Simulation summary

Q: What does HISS give for an interstitial O2 molecule in amorphous In-Ga-Zn oxide (In:Ga:Zn = 2:3:1) (mean over sites beside voids, Fermi level at the conduction band minimum, against O2 gas) (remark: a learned potential made the glass; not checked against measurements, and a related check on crystals missed; without dispersion)?
A: The defect formation energy E^f[X^q] for q = 0 is 1.00 eV, the defect formation energy E^f[X^q] for q = -1 is -0.09 eV and the defect formation energy E^f[X^q] for q = -2 is -1.20 eV.

Task: estimate the HSE06 ΔSCF on r2SCAN+rVV10 geometries result for a Cl atom (in Cl3Hf; bonded to Hf, and to Y of the surface; accepting an H bond from O) of the adsorbed product of the step O-H* + HfCl4 → O-HfCl3* + HCl on hydroxylated bixbyite Y$_{2}$O$_{3}$(111) surface with 3.1 bridging OH groups per nm² (coverage 0.52 × 10¹⁴ cm⁻²) (remark: its lab check passed, but had no case like this; the product may have lower forms).
Answer: Cl 2p3/2 binding energy (referenced to the vacuum level of the adsorbate-free surface, calibrated to one measured line) 202.15 eV

Task: estimate the r2SCAN+rVV10 result for Cl on the clean (001) surface of monoclinic HfO$_{2}$ (coverage of 0.95 × 10¹⁴ cm⁻²) (remark: not checked against measurements; the surface is metastable, as it has a lower form; a bond of the surface opens).
Answer: adsorption energy, defined as E(adsorbate/surface) − E(surface) − E(free adsorbate) -2.38 eV and adsorption energy referenced to half a gas-phase Cl$_{2}$ molecule -1.07 eV

Q: What does DFT (r2SCAN) give for flat, adsorbate-free Si-terminated (110) surface of C49-TiSi$_{2}$ (termination whose next layer down is (Ti) at a depth of 0.50 Å, minimal surface unit cell)?
A: The surface interlayer relaxation Δd$_{12}$/d$_{0}$ (negative for contraction) is 11.3 %.

Q: What does r2SCAN with spin–orbit coupling + Boltzmann transport with a constant mean free path give for La$_{3}$Ge$_{3}$Cl$_{2}$ (C2/m) (r²SCAN geometry, b < c < a setting) (remark: not checked against measurements; without dispersion, so weakly bound layers or chains may lie too far apart)?
A: The orbital MR (B ⊥ I, Bλ = 100 T nm, three-axis average) is 2.4 %, the orbital MR (B ⊥ I, Bλ = 1000 T nm, three-axis average) is 56 %, the three-axis-averaged longitudinal orbital magnetoresistance at Bλ = 100 T·nm is 1.3 % and the three-axis-averaged longitudinal orbital magnetoresistance at Bλ = 1000 T·nm is 19 %.

Task: estimate the transition-state theory on HSE06-D3(BJ)//r2SCAN+rVV10 result for the reaction O-H* + MoCp2H2 → O-MoH2(C5H5)* + CpH (MoCp2H2 = bis(cyclopentadienyl)dihydridomolybdenum) on amorphous Al$_{2}$O$_{3}$ with 7.2×10¹⁴ OH/cm² (cell footprint 1.11 nm², gas pressure set to 10 Pa) (remark: r2SCAN+rVV10 missed its lab check on sticking probabilities; one patch of a glass that a learned potential made; the slab has a lower form).
Answer: log10 of the site-normalized net reaction rate in s⁻¹ at 150 °C, with competing channels neglected -8.5, log10 of the site-normalized net reaction rate in s⁻¹ at 250 °C, with competing channels neglected -6.7, log10 of the site-normalized net reaction rate in s⁻¹ at 350 °C, with competing channels neglected -5.7 and log10 of the site-normalized net reaction rate in s⁻¹ at 450 °C, with competing channels neglected -5.0

Task: estimate the rev-vdW-DF2 result for the reaction Ru(dmbd)(CO)* → Ru(dmbd)* + CO* on Ru(0001) (dmbd: 2,3-dimethylbutadiene).
Answer: d(Ru–C) at the transition state for the bond being cleaved 2.79 Å, magnitude of the imaginary vibrational wavenumber at the saddle point, slab kept rigid 28 cm-1, q$_{Bader}$(ads) at the TS -0.11 e and zero-point energy contribution to the forward activation barrier 0.07 eV

Task: estimate the ωB97M-V/SMD//B3LYP-D4 result for the second transition state in the aqueous cleavage of the Si-Si bond of SiH(GeH3)2-SiH3 (a cluster model of SiGe) by OH⁻ (3 further explicit waters, etchant at 1 mol/L, associative path; at this point: Si-Si breaks).
Answer: Wiberg bond index of the Si–Si bond to the leaving group 0.33, partial charge on the central Si from IAO population analysis 0.63 e and partial charge on the leaving silicon from intrinsic atomic orbital analysis -0.16 e

Task: estimate the RPBE//r2SCAN+rVV10 result for the reaction O-H* + HfCl4 → O-HfCl3* + HCl (first ligand exchange) on α-cristobalite SiO2(101) with 4.9 single silanols per nm² (1.63 nm² cell) (remark: not checked against measurements).
Answer: reactant adsorption energy (negative if bound) 0.20 eV and ΔE$_{rxn}$ from the separated reactants to the separated products 0.16 eV

Q: What does rev-vdW-DF2 give for solid Zr(C6H7N2)2(NMe2)2 (C6H7N2 has SMILES CN=c1cccc[n-]1) (molecular crystal, space group Fdd2, 2 formula units per primitive cell, hypothetical packing copied from the Ti analogue)?
A: The crystal density is 1.420 g/cm^3, the shortest lattice parameter is 8.714 Å, the intermediate lattice parameter is 13.477 Å and the largest unit cell dimension is 31.362 Å.

Task: estimate the CCSD(T)//ωB97X-D3(BJ) result for the vapor-phase elimination of atomic F from SF$_{3}$ to give SF$_{2}$ (remark: not checked against measurements).
Answer: bond strength (BDE, 0 K) 2.34 eV

Q: What does DFT (PBEsol) give for the band of the N-H stretch of NH bonded to two Si (9 modes per cell) on β-Si3N4(0001) with 6.0 Si-H and 6.0 NH per nm² (cell covering 1.5 square nanometres) (remark: not checked against measurements)?
A: The IR band intensity per simulation cell (electric field along the surface normal) is 48 km/mol.

Q: What does scalar-relativistic r2SCAN give for the rubidium–molybdenum neutral-atom pair in isolation (lowest electronic state found, positive when Mo carries the partial positive charge)?
A: The electric dipole moment at an internuclear distance of 1.4 Å is -0.07 D, the electric dipole moment at an internuclear distance of 1.5 Å is -0.43 D, the electric dipole moment at an internuclear distance of 1.6 Å is -0.76 D, the electric dipole moment at an internuclear distance of 1.8 Å is -1.92 D, the electric dipole moment at an internuclear distance of 2 Å is -5.78 D and the electric dipole moment at an internuclear distance of 2.2 Å is -5.79 D.

Task: estimate the DFT (r2SCAN) result for the 28 Ga atoms in amorphous In-Ga-Zn oxide (In:Ga:Zn = 2:2:1) (defect-free, quenched sample 8) (remark: not checked against measurements; a learned potential made the glass).
Answer: σ of the initial-state Ga 1s CLS over atoms 0.21 eV, initial-state min(E$_{B}$) − ⟨E$_{B}$⟩ for Ga 1s -0.45 eV and highest initial-state Ga 1s core-level shift (CLS) with respect to the atoms' mean binding energy 0.42 eV

Q: What does DFT (r2SCAN) give for a Ga atom (bonded to 5 O; 3.88 Å from the defect) at an O vacancy (charge 0; the missing O was bonded to 1 In and 3 Zn; nearest metals In at 1.6 Å, Zn at 1.8 Å, Zn at 2.2 Å, Zn at 2.6 Å and In at 3.2 Å) in amorphous InGaZnO$_{4}$ (a-InGaZnO$_{4}$) (remark: such values missed their lab check; a learned potential made the glass; the sign means little, as η is near 1)?
A: The NQCC C_Q for Ga-71 is 15.7 MHz and the asymmetry parameter η of the electric field gradient tensor is 0.96.

Q: What does rev-vdW-DF2//r2SCAN+rVV10 give for BuSH adsorbed on bare Si(100), with buckled dimers (p(2×2)) (coverage 0.85 per nm², intact) (remark: the same calculation in r2SCAN+rVV10 missed its lab check)?
A: The adsorption energy, defined as E(adsorbate/surface) − E(surface) − E(free adsorbate) is -1.42 eV.

Task: estimate the transition-state theory on optB88-vdW//r2SCAN+rVV10 result for the reaction [C5H7O2]* + MoO2Br2 → Br* + [C5H7O2]MoO2Br* at a full inhibitor layer of acetylacetone (enol) (bound by Hacac → C5H7O2* + ½ H2; 3.3 per nm²) on Mo (110), bare (cell footprint 1.54 nm², gas pressure set to 10 Pa) (remark: not checked against measurements; from a constrained structure, not a true saddle; the adsorbed precursor is ionized, so this holds only at about one per cell; the true top may be higher; with estimated vibrations).
Answer: base-10 logarithm of the unimolecular rate constant from the adsorbed state in s⁻¹ at 400 °C 2.1

Task: estimate the DFT (PBEsol) result for Sr-substituted polar orthorhombic ZrO$_{2}$ with Sr on 3.12% of cation sites and 1.56% of the O sites vacant to compensate it (fully relaxed at zero stress, one Zr$_{31}$SrO$_{63}$ special quasirandom structure, uniform switching path that exchanges the polar and spacer layers) (remark: the same calculation in r2SCAN+rVV10 missed its lab check; real films switch at far lower fields).
Answer: intrinsic coercive field for forward switching, from the steepest slope of the energy path 8.6 MV/cm and intrinsic E$_{c}$ from the steepest slope of the path (backward) 7.1 MV/cm

Q: What does PBE0-D3(BJ) give for the gas-phase reaction Sc(OH)3 → Sc(OH)2 + OH?
A: The Sc-O internuclear distance to the outgoing ligand in the undissociated reactant is 1.875 Å, the cumulative Wiberg-Mayer bond order of the leaving ligand to the remaining fragment is 0.91, the relaxed force constant of the bond that breaks is 297 N/m, the q$_{Bader}$(LG), reactant (LG = leaving group) is -0.71 e and the electronic dissociation energy with fragments kept at their geometries in the reactant is 527 kJ mol⁻¹.

Q: What does r2SCAN+rVV10 give for an individual copper adatom on a two-monolayer pseudomorphic tantalum film on W(110) (remark: this method missed its lab check on metal adatoms; the added element's arrangement is assumed)?
A: The adatom binding energy relative to the free atom (negative = bound) is -4.118 eV.

Q: What does harmonic transition-state theory on RPBE//rev-vdW-DF2 give for BC* dissociation into B* and C* on Ir(211)?
A: The log10 of the forward rate constant in s⁻¹ at 200 °C is 5.5, the log10 of the forward rate constant in s⁻¹ at 300 °C is 6.8, the log10 of the forward rate constant in s⁻¹ at 400 °C is 7.7 and the 300 °C reverse rate constant per site at unit coverages, log10(k/s⁻¹) is 4.0.

Task: estimate the transition-state theory on ωB97M-V//r2SCAN+rVV10 result for the reaction OH* + EtOH → OEt* + H2O (EtOH = ethanol) on native oxide of tungsten, modeled as amorphous WO$_{3}$ with 4.1 OH per nm² (cell footprint 1.46 nm², gas pressure set to 10 Pa) (remark: r2SCAN+rVV10 missed its lab check on sticking probabilities; one patch of a glass that a learned potential made).
Answer: log10 of the site-normalized net reaction rate in s⁻¹ at 150 °C, with competing channels neglected -7.0, log10 of the site-normalized net reaction rate in s⁻¹ at 250 °C, with competing channels neglected -5.7, log10 of the site-normalized net reaction rate in s⁻¹ at 350 °C, with competing channels neglected -4.9 and log10 of the site-normalized net reaction rate in s⁻¹ at 450 °C, with competing channels neglected -4.3

Task: estimate the ωB97M-V//ωB97X-D3(BJ) result for the gas-phase dissociative ionization e⁻ + BCl2(NHMe) → BCl(NHMe)⁺ + Cl + 2 e⁻ (remark: not checked against measurements).
Answer: thermochemical threshold E$_{th}$(0 K) 11.75 eV

Q: What does scalar-relativistic Hartree-Fock give for the helium–iodine neutral-atom pair in isolation (lowest electronic state found, relative to the separated-atom limit) (remark: not checked against measurements)?
A: The interaction energy ΔE$_{int}$ at 0.35 Å is 644.0 eV, the interaction energy ΔE$_{int}$ at 0.4 Å is 463.5 eV, the interaction energy ΔE$_{int}$ at 0.45 Å is 345.2 eV, the interaction energy ΔE$_{int}$ at 0.5 Å is 264.4 eV, the interaction energy ΔE$_{int}$ at 0.6 Å is 162.4 eV and the interaction energy ΔE$_{int}$ at 0.7 Å is 101.5 eV.

Q: What does RPBE on r2SCAN geometries give for amorphous WN with one W atom replaced by B (mean value over the sites sampled) (remark: not checked against measurements; a learned potential made the glass; some hops differ from the host atom's; only 2 sites gave a value; sites were chosen for an easy hop of the host's atom)?
A: The activation energy offset from tungsten self-diffusion by vacancy hopping (migration energy difference minus vacancy binding energy) is -0.19 eV.

Task: estimate the scalar-relativistic Hartree-Fock result for the neon–magnesium neutral-atom pair in isolation (lowest state found, impact parameter b = 0, vs. E$_{cm}$) (remark: not checked against measurements).
Answer: closest-approach distance at 1000 eV 0.3269 Å and closest-approach distance at 3000 eV 0.1947 Å

Task: estimate the r2SCAN with spin–orbit coupling + Boltzmann transport with a constant mean free path result for LaRhGe$_{3}$ (I4mm) (r²SCAN geometry) (remark: not checked against measurements).
Answer: orbital MR (B ⊥ I, Bλ = 100 T nm, three-axis average) 1.2 %, orbital MR (B ⊥ I, Bλ = 1000 T nm, three-axis average) 34 %, three-axis-averaged longitudinal orbital magnetoresistance at Bλ = 100 T·nm 0.59 % and three-axis-averaged longitudinal orbital magnetoresistance at Bλ = 1000 T·nm 13 %

Q: What does transition-state theory on rev-vdW-DF2//r2SCAN+rVV10 give for tetrakis(dimethylamido)hafnium adsorbed on a full inhibitor layer of butanethiol (bound by BuSH → C4H9S* + ½ H2; 6.1 per nm²) on bare Co(0001) (1.47 nm² cell, gas at 10 Pa) (remark: not checked against measurements; with estimated vibrations)?
A: The log10 of the equilibrium fractional coverage of the molecular (non-dissociated) precursor state at 250 °C, ignoring its reactions is -12.0.

Q: What does rev-vdW-DF2 give for adsorbed HI on Rh(111) (remark: some starts fell apart, so it may be short-lived)?
A: The ΔZPE of adsorption is 0.03 eV, the Bader net charge Q$_{ads}$ is 0.19 e, the adsorption-induced work function change at a coverage of one adsorbate per 1.01 nm² is -0.68 eV and the maximum harmonic vibrational wavenumber of the adsorbate is 1973 cm-1.

Q: What does hybrid DFT (HSE06) give for a Si atom (bonded to 4 Si at 2.34 to 2.37 Å; 1.5 Å into the Si from the interface) in a stack of Si(111) with an overlayer of SiO$_{2}$ (remark: one small model of the interface)?
A: The IAO atomic charge of silicon in the electronic ground state is -0.14 e.

Q: What does LAK on r2SCAN geometries give for an O atom (neighbours Ga at 1.90 Å (which has 3 O), Zn at 1.97 Å (4 O), Zn at 2.02 Å (4 O), Zn at 2.05 Å (4 O); 2.77 Å from the defect) at an O vacancy (charge +1; the missing O was bonded to 1 Ga and 3 Zn; nearest metals Ga at 1.7 Å, Zn at 1.8 Å, Zn at 2.6 Å, Zn at 2.6 Å and Zn at 3.5 Å) in gallium zinc oxide (amorphous, 1 Ga per 2 Zn) (remark: not checked against measurements; a learned potential made the glass; this form is never the stable one in HSE06)?
A: The one-third of the trace of the ¹⁷O hyperfine tensor is -64.1 MHz, the smallest-magnitude principal component of the oxygen-17 hyperfine interaction is -52.3 MHz, the ¹⁷O hyperfine principal value (intermediate in magnitude) is -52.5 MHz and the ¹⁷O hyperfine tensor eigenvalue of greatest magnitude is -87.5 MHz.

Q: What does r2SCAN+rVV10//rev-vdW-DF2 give for the reaction (Cp)* → CHCHCHCHCH* on Si-terminated hexagonal MoSi2(10-11) (remark: the same calculation in rev-vdW-DF2 missed its lab check)?
A: The activation barrier relative to the adsorbed reactant is 1.02 eV.